Calculated properties

DFT (PBEsol) predicts that Fe3MnNi3Pt [P4mm] has a net spin moment of 1.7 μB per atom.
r²SCAN+rVV10+SOC predicts that the (10-10) surface of MgYAl4 [P-3m1] (14.3 Å film) has a theoretical band-gap energy of 0.0 eV.
SOGGA predicts that Al substituting for V in Ni3V2O8 [Cmce] (1 in 4) has a theoretical electronic gap between occupied and empty levels of 0.000 eV.
r²SCAN+rVV10 predicts that As substituting for Te (site 1 of 7) in W4STe7 [P3m1] (1 in 28) (remark: doubtful) has a total magnetization of the cell of 0.333 μ_B and a largest local spin magnetic moment μ_spin of 0.056 μ_B.
r2SCAN meta-GGA predicts that a K dopant on a Cs site (14-fold site) in Cs3H5Pt [P4/mbm] (substituted fraction x = 1/12) has a theoretical maximum bandgap in the neighbourhood of the Fermi energy of 2.484 eV and a theoretical electronic gap between occupied and empty levels of 2.484 eV.
MS0 predicts that the (110) surface of ZrWO4 [I41/amd] (5.2 Å film) (remark: doubtful: it includes the strain energy of another functional's geometry) has a surface energy γ of 1.3 J/m².
HSE06 hybrid DFT predicts that a film, in (11-20) orientation, of Ag3Al (film thickness ~9 Å) has a density of states within about 0.2 eV of the Fermi energy of 0.263 states/eV per atom.
r²SCAN-L predicts that Hf2N3Sc [P-3m1] (remark: doubtful: it includes the strain energy of another functional's geometry) has an E_form of -2.0 eV/atom.